Calculated properties

Calculations on Ga on the Si site (Ga(Si)) in quartz (SiO2) (No. 154) (charge 0, spin 1/2, about C1 symmetry, nucleus: Si with 4 O at 1.60 to 1.63 Å, 3.53 Å from the atom with the most spin) with HSE06 hybrid DFT (remark: HSE06, which gave the structure, may spread the hole too far) yield a N↑ − N↓ in the atom's Voronoi cell of 0.000 electrons and a PAW-sphere p spin population of the atom of -0.001 electrons. With r2SCAN + SOC, we obtain for NiTaTe2 (No. 53) (r2SCAN-optimized geometry, lattice parameters a > b > c) (remark: without dispersion, so weakly bound layers or chains may lie too far apart) a (ρ₀λ)_a, constant mean free path of 86.5 ×10⁻¹⁶ Ω m², a ρλ along the b axis at constant λ of 111 ×10⁻¹⁶ Ω m², a c-axis ρ₀λ figure of merit in the constant-mean-free-path approximation of 19.6 ×10⁻¹⁶ Ω m² and a ρλ product (constant mean free path, from the direction-averaged conductivity) of 41.9 ×10⁻¹⁶ Ω m². Calculations on an In atom (bonded to 5 O; 3.81 Å from the defect) at interstitial H (charge -1; as H on metal; nearest metals Zn at 1.6 Å, Zn at 1.7 Å, Zn at 2.9 Å, Zn at 3.1 Å and In at 3.3 Å) in low-density amorphous InGaZnO4 (5.53 g/cm³) with LAK on r2SCAN geometries (remark: such values missed their lab check, which had only other elements; a learned potential made the glass; usually not the lowest form at this charge) yield a C_Q(¹¹⁵In) of 268 MHz. Calculations on the reaction MoO2Cl2 → MoO2Cl* + Cl* at a full inhibitor layer of trimethoxy(propyl)silane (bound by Si(nPr)(OMe)3 → SiC5H13O2* + CH2O* + ½ H2; 2.0 per nm²) on clean (110) facet of W (cell footprint 1.48 nm², gas pressure set to 10 Pa) with transition-state theory on rev-vdW-DF2//r2SCAN+rVV10 (remark: not checked against measurements; the adsorbed precursor is ionized, so this holds only at about one per cell; the inhibitors move aside, over an unknown barrier; with estimated vibrations) yield a log₁₀ of the forward reaction rate per surface site (s⁻¹) at 400 °C, back reaction ignored of 4.2.